Zr4N5(100) surface (I4/m, #87) (3.6 Å thick film) was studied in GGA-PBEsol (remark: doubtful), where its vacuum work function equals 2.36 eV. Co3Ga2Ge2(100) surface (Immm, #71) (7.8 Å thick film) was studied in r²SCAN, where its vacuum work function equals 4.76 eV.